* a-In–Ga–Zn–O with cation ratio In:Ga:Zn = 10:1:1, O atom (neighbours Zn at 1.95 Å (which has 5 O), In at 2.09 Å (4 O), In at 2.21 Å (6 O); 2.86 Å from the defect) at an O vacancy (charge +1; the missing O was bonded to 3 In and 1 Zn; nearest metals In at 2.2 Å, In at 2.2 Å, Zn at 2.7 Å, In at 2.8 Å and Zn at 3.7 Å): HSE06 on r2SCAN geometries (remark: a learned potential made the glass; this form is never the stable one in HSE06) atomic s spin population ρ_s in the PAW sphere 0.009 electrons, p-orbital spin population in the atom's PAW sphere 0.095 electrons
* a-In–Ga–Zn–O with cation ratio In:Ga:Zn = 1:3:2, O atom (neighbours Ga at 1.85 Å (which has 4 O), Ga at 1.88 Å (5 O), In at 2.18 Å (5 O); 2.32 Å from the defect) at interstitial H (charge 0; as H on metal; nearest metals In at 2.2 Å, Ga at 2.7 Å, Ga at 2.9 Å, Zn at 3.0 Å and Zn at 3.0 Å): HSE06 on r2SCAN geometries (remark: a learned potential made the glass; this form is never the stable one in HSE06) atomic s spin population ρ_s in the PAW sphere 0.003 electrons, p-orbital spin population in the atom's PAW sphere 0.060 electrons
* low-density amorphous structure of InGaZnO4 at 5.53 grams per cubic centimetre, O atom (neighbours Ga at 1.83 Å (which has 4 O), Zn at 1.93 Å (4 O), Zn at 1.95 Å (4 O); H at 2.14 Å; 2.14 Å from the defect) at interstitial H (charge 0; as H on metal; nearest metals Zn at 1.8 Å, In at 2.4 Å, Zn at 2.5 Å, In at 2.9 Å and Ga at 3.2 Å): r²SCAN (remark: a learned potential made the glass; this form is never the stable one in HSE06) atomic s spin population ρ_s in the PAW sphere 0.010 electrons, p-orbital spin population in the atom's PAW sphere 0.167 electrons
* amorphous oxide of In and Ga in the atomic ratio 1:2, Ga atom (neighbours O at 1.82, 1.83 and 1.84 Å; nearest metal Ga at 2.99 Å; 1.98 Å from the defect) with the most spin in its sphere at an O vacancy (charge +1; the missing O was bonded to 3 Ga; nearest metals Ga at 2.0 Å, Ga at 2.1 Å, Ga at 2.4 Å, Ga at 2.8 Å and Ga at 3.3 Å): LAK on r2SCAN geometries (remark: a learned potential made the glass; this form is never the stable one in HSE06) atomic s spin population ρ_s in the PAW sphere 0.079 electrons, p-orbital spin population in the atom's PAW sphere 0.084 electrons, d-projected spin population within the atomic PAW sphere 0.010 electrons
* amorphous oxide of Ga and Zn in the atomic ratio 1:5, O atom (neighbours Ga at 1.89 Å (which has 4 O), Zn at 1.98 Å (4 O), Zn at 2.03 Å (4 O), Zn at 2.10 Å (3 O); 3.37 Å from the defect) at an O vacancy (charge +1; the missing O was bonded to 4 Zn; nearest metals Zn at 1.8 Å, Zn at 2.3 Å, Zn at 2.5 Å, Zn at 2.7 Å and Zn at 3.1 Å): LAK on r2SCAN geometries (remark: a learned potential made the glass; it may ionize in a larger cell; this form is never the stable one in HSE06) atomic s spin population ρ_s in the PAW sphere 0.009 electrons, p-orbital spin population in the atom's PAW sphere 0.029 electrons
* a-In–Ga–Zn–O with cation ratio In:Ga:Zn = 4:2:3, In atom (neighbours O at 2.12, 2.12, 2.15, 2.17 and 2.24 Å; nearest metal In at 2.98 Å; 2.57 Å from the defect) at an O vacancy (charge +1; the missing O was bonded to 3 In and 1 Zn; nearest metals Zn at 2.0 Å, In at 2.1 Å, In at 2.6 Å, In at 3.1 Å and Zn at 3.6 Å): LAK on r2SCAN geometries (remark: a learned potential made the glass; it may ionize in a larger cell; this form is never the stable one in HSE06) atomic s spin population ρ_s in the PAW sphere 0.007 electrons, p-orbital spin population in the atom's PAW sphere 0.001 electrons, d-projected spin population within the atomic PAW sphere 0.001 electrons
* a-In–Ga–Zn–O with cation ratio In:Ga:Zn = 3:1:1, O atom (neighbours Ga at 1.83 Å (which has 3 O), Zn at 2.03 Å (5 O), In at 2.20 Å (6 O), In at 2.64 Å (6 O); 2.82 Å from the defect) at an O vacancy (charge +1; the missing O was bonded to 2 In, 1 Ga and 1 Zn; nearest metals Ga at 1.9 Å, In at 2.4 Å, In at 2.5 Å, Zn at 2.5 Å and In at 3.6 Å): HSE06 on r2SCAN geometries (remark: a learned potential made the glass; it may ionize in a larger cell; this form is never the stable one in HSE06) atomic s spin population ρ_s in the PAW sphere 0.006 electrons, p-orbital spin population in the atom's PAW sphere 0.037 electrons
* a-In–Ga–Zn–O with cation ratio In:Ga:Zn = 1:1:2, O atom (neighbours In at 2.14 Å (which has 4 O), In at 2.28 Å (6 O), In at 2.32 Å (5 O), In at 2.32 Å (6 O); 2.75 Å from the defect) at an O vacancy (charge +1; the missing O was bonded to 2 In and 2 Zn; nearest metals Zn at 2.0 Å, In at 2.1 Å, In at 2.3 Å, Zn at 2.5 Å and In at 3.2 Å): r²SCAN (remark: a learned potential made the glass; this form is never the stable one in HSE06) atomic s spin population ρ_s in the PAW sphere 0.006 electrons, p-orbital spin population in the atom's PAW sphere 0.042 electrons
* amorphous oxide of In and Zn in the atomic ratio 5:1, In atom (neighbours O at 2.04, 2.06 and 2.07 Å; nearest metal Zn at 3.09 Å; 1.73 Å from the defect) with the most spin in its sphere at an O vacancy (charge +1; the missing O was bonded to 1 In and 2 Zn; nearest metals In at 1.7 Å, Zn at 2.1 Å, Zn at 2.7 Å, In at 3.6 Å and In at 3.6 Å): HSE06 on r2SCAN geometries (remark: a learned potential made the glass; this form is never the stable one in HSE06) atomic s spin population ρ_s in the PAW sphere 0.132 electrons, p-orbital spin population in the atom's PAW sphere 0.106 electrons, d-projected spin population within the atomic PAW sphere 0.002 electrons
* a-In–Ga–Zn–O with cation ratio In:Ga:Zn = 5:1:6, O atom (neighbours Zn at 2.03 Å (which has 4 O), In at 2.14 Å (3 O), In at 2.17 Å (5 O), In at 2.21 Å (6 O); 3.26 Å from the defect) at an O vacancy holding one H (charge 0; as H on metal; the missing O was bonded to 2 In and 2 Zn; nearest metals In at 2.0 Å, Zn at 2.0 Å, In at 2.2 Å, Zn at 2.7 Å and Ga at 3.6 Å): LAK on r2SCAN geometries (remark: a learned potential made the glass; this form is never the stable one in HSE06) atomic s spin population ρ_s in the PAW sphere 0.005 electrons, p-orbital spin population in the atom's PAW sphere 0.047 electrons
* amorphous oxide of In and Zn in the atomic ratio 2:1, Zn atom (neighbours O at 1.93, 2.01, 2.03, 2.11 and 2.38 Å; H at 1.89 Å; nearest metal Zn at 2.76 Å; 1.89 Å from the defect) at interstitial H (charge 0; as H on metal; nearest metals Zn at 1.8 Å, Zn at 1.9 Å, Zn at 2.4 Å, In at 2.6 Å and In at 2.9 Å): LAK on r2SCAN geometries (remark: a learned potential made the glass; the structure isn't a minimum in HSE06; this form is never the stable one in HSE06) atomic s spin population ρ_s in the PAW sphere -0.007 electrons, p-orbital spin population in the atom's PAW sphere -0.002 electrons, d-projected spin population within the atomic PAW sphere 0.056 electrons
* amorphous Ga-Zn oxide (Ga:Zn = 5:1), O atom (neighbours Ga at 1.84 Å (which has 4 O), Ga at 1.91 Å (3 O), Ga at 2.00 Å (5 O); 3.38 Å from the defect) at an O vacancy holding one H (charge 0; as H on metal; the missing O was bonded to 3 Ga; nearest metals Ga at 1.8 Å, Ga at 2.0 Å, Ga at 2.1 Å, Ga at 3.2 Å and Ga at 3.4 Å): LAK on r2SCAN geometries (remark: a learned potential made the glass; it may ionize in a larger cell; this form is never the stable one in HSE06) atomic s spin population ρ_s in the PAW sphere 0.007 electrons, p-orbital spin population in the atom's PAW sphere 0.045 electrons
* a-In–Ga–Zn–O with cation ratio In:Ga:Zn = 5:1:3, Zn atom (neighbours O at 1.89, 1.90 and 1.91 Å; nearest metal In at 3.15 Å; 2.27 Å from the defect) at an O vacancy (charge +1; the missing O was bonded to 2 In, 1 Ga and 1 Zn; nearest metals In at 2.1 Å, Zn at 2.3 Å, In at 2.6 Å, In at 3.2 Å and Ga at 3.2 Å): HSE06 on r2SCAN geometries (remark: a learned potential made the glass; it may ionize in a larger cell; this form is never the stable one in HSE06) atomic s spin population ρ_s in the PAW sphere 0.007 electrons, p-orbital spin population in the atom's PAW sphere 0.011 electrons, d-projected spin population within the atomic PAW sphere 0.009 electrons
* amorphous oxide of Ga and Zn in the atomic ratio 1:1, Zn atom (neighbours O at 1.98, 2.01, 2.08 and 2.14 Å; nearest metal Ga at 2.91 Å; 2.14 Å from the defect) at an O vacancy (charge +1; the missing O was bonded to 2 Ga and 1 Zn; nearest metals Ga at 1.8 Å, Zn at 2.1 Å, Ga at 2.6 Å, Zn at 3.2 Å and Ga at 3.5 Å): LAK on r2SCAN geometries (remark: a learned potential made the glass; this form is never the stable one in HSE06) atomic s spin population ρ_s in the PAW sphere 0.010 electrons, p-orbital spin population in the atom's PAW sphere 0.012 electrons, d-projected spin population within the atomic PAW sphere 0.012 electrons
* amorphous oxide of In and Ga in the atomic ratio 1:5, In atom (neighbours O at 2.06, 2.09, 2.14, 2.19, 2.34 and 2.45 Å; nearest metal Ga at 3.17 Å; 5.13 Å from the defect) at an O vacancy (charge +1; the missing O was bonded to 3 Ga; nearest metals Ga at 1.7 Å, Ga at 1.9 Å, Ga at 2.2 Å, Ga at 3.4 Å and Ga at 3.5 Å): HSE06 on r2SCAN geometries (remark: a learned potential made the glass; this form is never the stable one in HSE06) atomic s spin population ρ_s in the PAW sphere 0.003 electrons, p-orbital spin population in the atom's PAW sphere 0.001 electrons, d-projected spin population within the atomic PAW sphere 0.000 electrons
* amorphous oxide of Ga and Zn in the atomic ratio 1:2, O atom (neighbours Ga at 1.79 Å (which has 3 O), Zn at 1.94 Å (4 O), Zn at 1.97 Å (4 O); 2.81 Å from the defect) at an O vacancy (charge +1; the missing O was bonded to 1 Ga and 3 Zn; nearest metals Ga at 1.6 Å, Zn at 2.0 Å, Zn at 2.2 Å, Zn at 2.3 Å and Zn at 3.2 Å): r²SCAN (remark: a learned potential made the glass; this form is never the stable one in HSE06) atomic s spin population ρ_s in the PAW sphere 0.004 electrons, p-orbital spin population in the atom's PAW sphere 0.077 electrons
* amorphous oxide of In and Zn in the atomic ratio 1:1, O atom (neighbours Zn at 1.98 Å (which has 4 O), Zn at 2.02 Å (3 O), Zn at 2.02 Å (4 O), In at 2.17 Å (6 O); 2.92 Å from the defect) at an O vacancy (charge +1; the missing O was bonded to 1 In and 2 Zn; nearest metals Zn at 1.7 Å, Zn at 2.0 Å, In at 2.4 Å, In at 3.4 Å and Zn at 3.6 Å): LAK on r2SCAN geometries (remark: a learned potential made the glass; the structure isn't a minimum in HSE06; it may ionize in a larger cell; this form is never the stable one in HSE06) atomic s spin population ρ_s in the PAW sphere 0.003 electrons, p-orbital spin population in the atom's PAW sphere 0.032 electrons
* amorphous In-Ga-Zn oxide (In:Ga:Zn = 1:1:4), Zn atom (neighbours O at 1.88, 1.98, 2.00 and 2.01 Å; nearest metal Ga at 2.92 Å; 2.54 Å from the defect) at an O vacancy holding two H (charge +1; as two H on metals; the missing O was bonded to 1 In and 3 Zn; nearest metals Zn at 1.8 Å, Zn at 1.9 Å, Zn at 2.1 Å, In at 2.6 Å and Ga at 3.2 Å): r²SCAN (remark: a learned potential made the glass; this form is never the stable one in HSE06) atomic s spin population ρ_s in the PAW sphere -0.001 electrons, p-orbital spin population in the atom's PAW sphere -0.002 electrons, d-projected spin population within the atomic PAW sphere 0.001 electrons
* amorphous In-Ga-Zn oxide (In:Ga:Zn = 1:4:1), O atom (neighbours Ga at 1.85 Å (which has 4 O), Zn at 1.93 Å (3 O), Ga at 2.01 Å (4 O); 2.54 Å from the defect) at an O vacancy holding one H (charge 0; as H on metal; the missing O was bonded to 2 Ga and 1 Zn; nearest metals Ga at 1.8 Å, Ga at 2.0 Å, Zn at 2.1 Å, Ga at 2.9 Å and Ga at 3.6 Å): HSE06 on r2SCAN geometries (remark: a learned potential made the glass; it may ionize in a larger cell; this form is never the stable one in HSE06) atomic s spin population ρ_s in the PAW sphere 0.012 electrons, p-orbital spin population in the atom's PAW sphere 0.030 electrons
* a-In–Ga–Zn–O with cation ratio In:Ga:Zn = 3:2:1, In atom (neighbours O at 2.03, 2.05, 2.10 and 2.10 Å; nearest metal Zn at 3.08 Å; 2.24 Å from the defect) at an O vacancy (charge +1; the missing O was bonded to 3 In; nearest metals In at 2.1 Å, In at 2.2 Å, In at 2.3 Å, Ga at 3.0 Å and Ga at 3.4 Å): LAK on r2SCAN geometries (remark: a learned potential made the glass; it may ionize in a larger cell; this form is never the stable one in HSE06) atomic s spin population ρ_s in the PAW sphere 0.008 electrons, p-orbital spin population in the atom's PAW sphere 0.006 electrons, d-projected spin population within the atomic PAW sphere 0.006 electrons
* amorphous oxide of In and Zn in the atomic ratio 1:2, Zn atom (neighbours O at 1.97, 1.97, 1.99 and 2.01 Å; nearest metal Zn at 2.75 Å; 2.27 Å from the defect) at interstitial H (charge 0; as H on metal; nearest metals Zn at 1.7 Å, In at 2.0 Å, Zn at 2.3 Å, In at 2.8 Å and In at 2.9 Å): HSE06 on r2SCAN geometries (remark: a learned potential made the glass; the structure isn't a minimum in HSE06; this form is never the stable one in HSE06) atomic s spin population ρ_s in the PAW sphere -0.003 electrons, p-orbital spin population in the atom's PAW sphere -0.003 electrons, d-projected spin population within the atomic PAW sphere 0.005 electrons
* amorphous oxide of In and Zn in the atomic ratio 1:3, Zn atom (neighbours O at 2.00, 2.00, 2.02 and 2.06 Å; H at 1.84 Å; nearest metal Zn at 2.85 Å; 1.84 Å from the defect) at interstitial H (charge 0; as H on metal; nearest metals Zn at 1.7 Å, Zn at 1.8 Å, Zn at 2.8 Å, Zn at 2.9 Å and In at 2.9 Å): HSE06 on r2SCAN geometries (remark: a learned potential made the glass; the structure isn't a minimum in HSE06; this form is never the stable one in HSE06) atomic s spin population ρ_s in the PAW sphere -0.005 electrons, p-orbital spin population in the atom's PAW sphere 0.003 electrons, d-projected spin population within the atomic PAW sphere 0.038 electrons
* amorphous form of Ga2O3, H atom (neighbours Ga at 1.58 Å (which has 3 O), Ga at 1.73 Å (5 O); nearest O at 2.46 and 2.48 Å) at an O vacancy holding one H (charge 0; as H on metal; the missing O was bonded to 3 Ga; nearest metals Ga at 2.2 Å, Ga at 2.4 Å, Ga at 2.6 Å, Ga at 3.1 Å and Ga at 3.3 Å): r²SCAN (remark: a learned potential made the glass; this form is never the stable one in HSE06) atomic s spin population ρ_s in the PAW sphere 0.003 electrons
* a-In–Ga–Zn–O with cation ratio In:Ga:Zn = 2:1:1, In atom (neighbours O at 2.11, 2.13, 2.15, 2.21 and 2.30 Å; nearest metal Ga at 3.04 Å; 2.28 Å from the defect) at an O vacancy (charge +1; the missing O was bonded to 2 In and 2 Zn; nearest metals In at 2.1 Å, Zn at 2.2 Å, In at 2.3 Å, Zn at 2.5 Å and Zn at 3.5 Å): LAK on r2SCAN geometries (remark: a learned potential made the glass; it may ionize in a larger cell; this form is never the stable one in HSE06) atomic s spin population ρ_s in the PAW sphere 0.024 electrons, p-orbital spin population in the atom's PAW sphere 0.015 electrons, d-projected spin population within the atomic PAW sphere 0.006 electrons